Simulation summary

formula	symmetry	system	method	result
Ni₄Tb₃Si₄	Immm	-	anisotropic Eliashberg theory in r2SCAN	superconducting temperature by anisotropic Eliashberg theory in r2SCAN, with any correction for spin-orbit coupling 2.0 K
HgCdTeSe	I212121	temperature: 300	r2SCAN+rVV10	lattice thermal conductivity along c at 300 K by the Boltzmann equation in r2SCAN 0.44 W/(m K)
Cu2HgSiSe3S	Cm	(001) surface	r2SCAN+rVV10	surface energy 0.45 J/m2
Fe3InGe2	P6/mmm	-	r2SCAN+DMFT at 600 K with a fixed double counting	daylight transmittance of a metal's 10 nm film by DMFT 28 %; paramagnet's gap in DMFT's optics 0.0 eV; weight of the conductivity under 0.5 eV by DMFT, as a share of the bands' 68 %; absorption coefficient at 5000 nm by DMFT 28.1 per μm; reflectance at 5000 nm by DMFT 82 %; solar absorptance of a flat surface by DMFT 47.1 %
Sc₂Ba₃O₆	I4/mmm	-	an optimally tuned hybrid (PBE-based)	tuned share of exact exchange at short range 24.2 %; spread of the Wannier function that it's tuned on 1.53 Å²
InCo₂Sc₆(110) slab	Immm	-	r²SCAN	work function 3.61 eV
Zr₂Mg₃O₇(001) slab	Cmcm	-	r²SCAN	ionization energy 6.02 eV
NbVW2	Immm	-	Eliashberg theory (on r2SCAN's linear response, with PBEsol's spin-orbit correction)	product of λ and the phonons' mean square energy 232 meV²; logarithmic mean energy of the phonons that couple in r2SCAN, with any correction for spin-orbit coupling 19.1 meV